DFT results

formula  symmetry  method  remark  energy of mixing from MoCo3Si4 and MoCo3Ge4 in the R3 structure [meV/atom]
Co3MoSi3Ge  P1, triclinic  WC  doubtful: it includes the strain energy of another functional's geometry  17.82